r2SCAN meta-GGA predicts that Sc2Fe3Ir [P63/mmc] has an elastic tensor component C11 of 226 GPa, an elastic tensor component C12 of 82.9 GPa, an elastic tensor component C13 of 69.8 GPa, an elastic tensor component C33 of 255 GPa and an elastic tensor component C44 of 69.0 GPa.
r2SCAN meta-GGA gives Ni17S18 [R-3m] a distance between the nearest nickel and sulfur atoms of 2.31 Å.